First-principles data

| compound | space group | system | functional | remark | result |
|---|---|---|---|---|---|
| tetragonal Sc₄SiPS₂(100) surface | I4̄m2 | 5.2 Å thin film | DFT-HSE06 | doubtful | mean density of states in a window of roughly ±0.2 eV centred on EF 0.345 states/eV per atom |
| ZrMoGe | Pnma | (100) surface, 14.0 Å film | DFT (LDA) | - | mean density of states in a window of roughly ±0.2 eV centred on EF 0.582 states/eV per atom |
| orthorhombic CoNi₃Al₃(100) surface | Imm2 | 4.0 Å thin film | DFT-HSE06 | - | mean density of states in a window of roughly ±0.2 eV centred on EF 0.328 states/eV per atom; electron spin polarization in an energy window around EF 4.98 %; largest atomic spin magnetic moment 1.967 Bohr magnetons |
| Ir2Pt | P-3m1 | (0001) surface, 6.7 Å film | r²SCAN+SOC | - | mean density of states in a window of roughly ±0.2 eV centred on EF 1.524 states/eV per atom |
| tetragonal Sn₄BiTe₅ | I4/m | - | r²SCAN+SOC | - | mean density of states in a window of roughly ±0.2 eV centred on EF 0.264 states/eV per atom |
| NbAu | P4/mmm | (110) surface, 12.0 Å film | DFT-PBEsol | - | mean density of states in a window of roughly ±0.2 eV centred on EF 0.949 states/eV per atom |
| TaCoTe2 | P21/c | sheet, 2 layers | HSE06+D3(BJ) | - | mean density of states in a window of roughly ±0.2 eV centred on EF 0.146 states/eV per atom |
| rhombohedral MnFe₂Ni(112̄0) surface | R3̄m | 3.6 Å thin film | HISS | - | mean density of states in a window of roughly ±0.2 eV centred on EF 0.183 states/eV per atom; electron spin polarization in an energy window around EF 15.80 %; largest atomic spin magnetic moment 4.163 Bohr magnetons |
| Ge₄C | - | (112̄0)-oriented film, parent-cubic {110} orientation, thickness of about 7 Å, with replacement of the outermost germanium by tin | DFT (LDA) | doubtful | mean density of states in a window of roughly ±0.2 eV centred on EF 0.341 states/eV per atom |
| BaZnAl2 | R-3m | (11-20) surface, 6.5 Å film | DFT-r2SCAN | - | mean density of states in a window of roughly ±0.2 eV centred on EF 0.524 states/eV per atom |
| tetragonal V₅MnRu₄ | P4/mmm | - | DFT-HSE06 | - | mean density of states in a window of roughly ±0.2 eV centred on EF 0.959 states/eV per atom |
| monoclinic Ni₃CuSn₃ | Cm | - | DFT-PBEsol | - | mean density of states in a window of roughly ±0.2 eV centred on EF 0.525 states/eV per atom; G_VRH 38.87 GPa; polycrystalline Young's modulus (Hill) 105.0 GPa; polycrystalline Poisson's ratio ν (Hill average) 0.351; polycrystalline P-wave velocity 4.382 km s⁻¹; transverse sound velocity vt of the polycrystalline aggregate 2.102 km s⁻¹ |